formula, symmetry, case, functional, calculated band gap [eV], lab value
hexagonal Y3RuPb3Ge2 (yttrium ruthenium lead germanide), P-62m, fixed Y3RuGa3Ge2 cell, hybrid DFT (HSE06), 0.0, -
orthorhombic magnesium silicon nitride, Pna2_1, at p = 2 GPa, MN15, 7.4, MgSiN2 (Pna21) at ambient pressure: band gap 5.6 eV (X-ray emission and absorption)
NbSe2Cl2, -, "sheet, -1% uniaxial strain in its plane, at right angles to a shortest lattice vector", PBEsol+DMFT, 1.3, -
Cs2LaRuO6, Fm-3m, -, PBEsol+DMFT, 0.0, -
trigonal Sn2In2Te5 (tin indium telluride), P-3m1, "P-3m1 ordering, 0% unlike pairs", rMS-RPBEl, 0.0, -
ordered GeSe0.5Te0.5, -, two-dimensional structure, HSE12s, 0.9, -
KAlTe2, P42/m, "+3% biaxial strain in the (001) plane, other dimensions held", evGW0@PBEsol, 3.8, -
C2F6Hg2O6S2, P-1, at 3 GPa, DFT (LDA), 3.3, -
Ca2Sr2SiGe, P-4m2, at 3 GPa, hybrid DFT (HSE06), 0.8, -
rhombohedral chromium diboride, R-3m, -, PBEsol+DMFT, 0.0, "CrB2 (P6/mmm): band gap 0 eV (a metal, no gap)"
Pb4SSeTe2, Imma, +4.5% shear strain between [010] and [001], hybrid DFT (HSE06), 0.8, -
Nb2Mo5, I4/mmm, +1.6% uniaxial strain along [110], SG4, 0.0, -
cubic Li-Nb-Ir-Tl compound LiNbIrTl, F-43m, fixed LiNbIrAl cell, LDA (VWN), 0.7, -
rhombohedral ordered In0.2Ga0.8P0.2As0.8, R3m, -, hybrid DFT (HSE06), 0.9, -
orthorhombic MgV2O5 (magnesium vanadium oxide), Cmcm, at p = 6 GPa, DFT-PBEsol, 0.5, -
tetragonal Mn2SnSe4 (manganese tin selenide), I-42m, -, DD-r²SCANH, 1.7, -
trigonal Hf3Zr2NbN6 (hafnium zirconium niobium nitride), P3m1, -, HISS, 0.0, -
monoclinic Hf2VTe6 (hafnium vanadium telluride), C2/m, -, r²SCAN+D3(BJ), 0.0, -
triclinic In4Hf2SnO12 (indium hafnium tin oxide), P1, -, SCAN, 2.7, -
trigonal CaCu2Se2 (calcium copper selenide), P-3m1, -, LDA+U, 0.9, -
rhombohedral ordered K0.5Na0.5SrCl3, R3, +0.75% [11-20] uniaxial strain, hybrid DFT (HSE06), 6.6, -
tetragonal O5SW2, P4mm, shear strain of +1.2% between the [001] and [110] directions, HSE12, 2.0, -
tetragonal TaV2W2Si10 (tantalum vanadium tungsten silicide), I4/mmm, -, DFT (LDA), 0.0, -
Cs2PdHgBr6, I4/mmm, "-3% uniaxial strain along [100], other dimensions held", evGW0@PBEsol, 2.3, -